First-principles data

r²SCAN+D4 gives the (100) face of copper(I) oxide in Cmcm (3.7 Å thick film) a surface energy of 0.86 J/m2. PBEsol gives SrMo2Si2C in P4/mmm a density of states within about 0.4 eV of the Fermi level of 0.467 states/eV per atom. HSE06 gives the (110) surface of Sc5Co4Ga in P4/mmm (8.8 Å film) a density of states within about 0.2 eV of the Fermi level of 0.344 states/eV per atom and a largest spin moment on one atom of 1.633 μB. r2SCAN predicts that Mn substituting for Fe in FeF3 in I41/amd (1 in 8) has a lattice constant a of 7.294 Å, a lattice constant c of 10.36 Å, a mean distance from the doped site to its 6 nearest neighbours of 1.918 Å and a change in volume per atom of -0.240 %. PBEsol predicts that Hf(Sc) in CrB-type scandium monosilicide in Cmcm (1/14 substitution) has a density of states within about 0.4 eV of the Fermi level of 0.516 states/eV per atom. HSE06 gives Ga2YZn2 in I4/mmm a theoretical band gap of 0.00 eV. HSE06 predicts that the (100) surface of CaZn2AlSi in I-4m2 (8.0 Å film) (remark: doubtful: it includes the strain energy of another functional's geometry) has a surface energy of 0.84 J/m2. BLYP gives the (100) face of AuPtSn2Sr in P4/nmm (7.0 Å thick film) (remark: doubtful: it includes the strain energy of another functional's geometry) a surface energy of 0.48 J/m2. LDA predicts that Cs3Mg4P4Rb in I4mm (remark: doubtful) has a hole mass (harmonic mean over directions) of 0.791 m_e. SOGGA11 predicts that Hg(In) in InNb3 in P4/mmm (1/8 substitution) has a substitution energy of 0.16 eV. PBEsol gives neutral Vac(Pd) (site 2 of 2) in Pd3Ti4V in P4/mmm (32-atom simulation cell, with respect to the elemental phases) a formation energy of 2.60 eV. SevenNet-l3i5 (machine-learned potential) predicts that neutral N(i) in Ca2IrPt3Si4 in P-4m2 (30-atom simulation cell, with respect to the elemental phases) has a formation energy of 0.89 eV. r2SCAN gives the (110) face of Ni2RhSc3 in P4/mmm (6.6 Å thick film) a mean distance to the nearest neighbour of 2.653 Å, a distance between the film's outermost nuclei of 4.591 Å and a shortest distance between two atoms of 2.543 Å. HSE06 gives a (110) thin film of Hf3RuZn2 (around 9 angstroms thick, outermost ruthenium swapped out for osmium) a theoretical band gap of 0.00 eV. PET-OMat-S (machine-learned potential) gives Nb(Mo) (site 4 of 4) in Ge3Mo4Si5 in P4mm (1/16 substitution) a substitution energy of -0.15 eV. HSE06 predicts that neutral Ni(Al) (8-fold site) in AgAl8Ni6Pt in Cmmm (calculated in a cell of 32 atoms) has a density of states within about 0.4 eV of the Fermi level of 0.314 states/eV per atom. r2SCAN predicts that the (100) surface of Ba3Pd4Zn4 in I-43m (7.9 Å film) has a mean distance to the nearest neighbour of 2.695 Å, a distance between the film's outermost nuclei of 6.910 Å and a shortest distance between two atoms of 2.418 Å. HSE06 predicts that Y4NbN5 in I4 (remark: doubtful: it includes the strain energy of another functional's geometry) has a formation energy of -1.63 eV/atom. HSE06 predicts that Co(Ru) in AlNbNiRu in I-4m2 (1/8 substitution) has a density of states within about 0.4 eV of the Fermi level of 0.344 states/eV per atom, a spin polarisation near the Fermi level of 24.88 %, a net spin moment of the cell of 3.912 μB and a largest spin moment on one atom of 1.658 μB. HISS predicts that the (11-20) face of O3ScV in R-3 (10.3 Å thick film) (remark: doubtful: this k-mesh is coarse for a metal) has an electron affinity of 3.15 eV. HSE06 gives the (001) face of aluminium vanadate in C2/m (6.0 Å thick film) an electron affinity of 4.22 eV. SevenNet-l3i5 (machine-learned potential) predicts that the (100) surface of Zn5Se2Te3 in Imm2 (6.3 Å film) has a surface energy of 0.27 J/m2. HSE06 gives the (010) surface of Cr4N in Fdd2 (6.9 Å film) a density of states within about 0.2 eV of the Fermi level of 0.496 states/eV per atom. evGW@r²SCAN predicts that Cl(F) (site 4 of 6) in Bi2F12Mg in P-1 (1/24 substitution) (remark: doubtful) has a theoretical widest gap near the Fermi level of 6.178 eV.